DFT results

HfNbSn (space group I4/mmm, no. 139), (001) facet, slab thickness = 22.7 Å
functional: BEEF-vdW
remark: doubtful: it includes the strain energy of another functional's geometry
specific surface energy: 1.2 J/m^2

ScNiAlN (space group P4/nmm), (100) surface, 5.0 Å film
functional: PBEsol
specific surface energy: 1.9 J/m^2